Calculated properties

initially adsorbate-free p(2×2) asymmetric-dimer Si(100) slab with Cl added at an areal density of 10.2 nm⁻², one impact of a neutral 50 eV Ar atom, impinging along the normal 0.1 Å from the top atom (Cl), path 0.10 Å from Cl raised 1.0 Å above the top and 1.68 Å from Si at the top, 0 K substrate, snapshot at maximum force on the projectile by r2SCAN+rVV10 on r2SCAN geometries (remark: not checked against measurements; one trajectory, not a mean) => potential energy relative to the slab at rest and the projectile at infinity 24.62 eV
AlN(0001), with NH2 on three in four of the top Al atoms and NH3 on the rest, one impact of a neutral 50 eV Ar atom, incident along the normal, on a line that passes 0.88 Å from H 0.5 Å above the top and 0.77 Å from H 0.3 Å above the top, slab at 0 K, at the moment of the greatest force on the projectile by r2SCAN meta-GGA (remark: not checked against measurements; one trajectory, not a mean) => potential energy relative to the slab at rest and the projectile at infinity 13.66 eV
amorphous SiO2 with fluorine, reconstructed, one impact of a neutral 25 eV Kr atom, incidence along the surface normal, lateral distance 0.56 Å to the F atom 1.4 Å below the top and 0.92 Å to the Si atom 2.3 Å below the top, slab temperature 0 K, at peak projectile force by PBEsol on r2SCAN geometries (remark: not checked against measurements; one trajectory, not a mean; a learned potential made the glass) => potential energy relative to the slab at rest and the projectile at infinity 5.41 eV
clean Mo(110) surface, one impact of a neutral 50 eV Ar atom, 0 K slab, normal-incidence trajectory whose line lies 0.87 Å from one Mo at the top and 0.84 Å from another Mo 2.1 Å under the top, taken at the projectile's force maximum by PBEsol on r2SCAN geometries (remark: not checked against measurements; one trajectory, not a mean) => potential energy relative to the slab at rest and the projectile at infinity 24.03 eV
hydroxylated (001) surface of monoclinic HfO2 with 7.6 bridging OH per nm², one impact of a neutral 25 eV Ar atom, incident along the normal, aimed at a point 0.1 Å from the highest Hf atom, on a line that passes 1.83 Å from O at the top and 1.78 Å from O 0.3 Å below the top, slab at 0 K, at the moment of the greatest force on the projectile by r2SCAN+rVV10 on r2SCAN geometries (remark: not checked against measurements; one trajectory, not a mean) => potential energy relative to the slab at rest and the projectile at infinity 19.32 eV
Si0.5Ge0.5(100)-(2×1), with one Cl on each dimer atom, one impact of a neutral 50 eV Ar atom, incident along the normal, aimed at a point 0.1 Å from the highest atom, which is Cl, on a line that passes 0.10 Å from Cl 2.0 Å above the top and 0.75 Å from Ge at the top, slab at 0 K, at the moment of the greatest force on the projectile by PBEsol on r2SCAN geometries (remark: not checked against measurements; one trajectory, not a mean) => potential energy relative to the slab at rest and the projectile at infinity 25.52 eV
restructured bare β-Si3N4(0001) surface, one impact of a neutral 50 eV Ar atom, incident 55° off normal, on a line 0.82 Å from N 0.5 Å below the top and 1.53 Å from Si 1.9 Å below the top, slab at 0 K, at peak force on the projectile by r2SCAN+rVV10 on r2SCAN geometries (remark: not checked against measurements; one trajectory, not a mean) => potential energy relative to the slab at rest and the projectile at infinity 26.43 eV
bare Al(100), one impact of a neutral 50 eV Ar atom, incident along the normal, aimed at a point 0.1 Å from the highest Al atom, on a line that passes 0.10 Å from Al at the top and 1.90 Å from Al 2.1 Å below the top, slab at 0 K, at the moment of the greatest force on the projectile by r2SCAN+rVV10 on r2SCAN geometries (remark: not checked against measurements; one trajectory, not a mean) => potential energy relative to the slab at rest and the projectile at infinity 20.86 eV
free sheet of graphene, one impact of a neutral 25 eV Kr atom, incident along the normal, on a line that passes 1.10 Å from C at the top and 1.11 Å from C at the top, slab at 0 K, at the moment of the greatest force on the projectile by r2SCAN+rVV10 on r2SCAN geometries (remark: not checked against measurements; one trajectory, not a mean) => potential energy relative to the slab at rest and the projectile at infinity 11.28 eV
clean Cu(100) surface, one impact of a neutral 25 eV Ar atom, perpendicular incidence, nominal impact point 0.1 Å from the topmost Cu, incidence axis 0.10 Å from Cu in the top layer and 1.69 Å from Cu 1.8 Å below that layer, Ts = 0 K, evaluated at the projectile's force maximum by r2SCAN meta-GGA (remark: not checked against measurements; one trajectory, not a mean) => potential energy relative to the slab at rest and the projectile at infinity 16.02 eV
initially bare W(110), after adding 14.2 O per nm², one impact of a neutral 15 eV Ar atom, incident along the normal, aimed at a point 0.1 Å from the middle of the widest gap between the top atoms, on a line that passes 1.47 Å from O 1.2 Å above the top and 1.59 Å from O 1.2 Å above the top, slab at 0 K, at the moment of the greatest force on the projectile by RPBE on r2SCAN geometries (remark: not checked against measurements; one trajectory, not a mean) => potential energy relative to the slab at rest and the projectile at infinity 11.74 eV
bare MgO(100), one impact of a neutral 25 eV Ar atom, incident along the normal, on a line that passes 0.62 Å from O at the top and 1.48 Å from Mg at the top, slab at 0 K, at the moment of the greatest force on the projectile by r2SCAN+rVV10 on r2SCAN geometries (remark: not checked against measurements; one trajectory, not a mean) => potential energy relative to the slab at rest and the projectile at infinity 9.30 eV
two-dimensional WS2 monolayer, one impact of a neutral 25 eV Ar atom, impacting along the normal, in-plane distances 1.08 Å from the uppermost S and 1.12 Å from W 1.6 Å below the top, at 0 K, when the force on the projectile peaks by RPBE on r2SCAN geometries (remark: not checked against measurements; one trajectory, not a mean) => potential energy relative to the slab at rest and the projectile at infinity 11.24 eV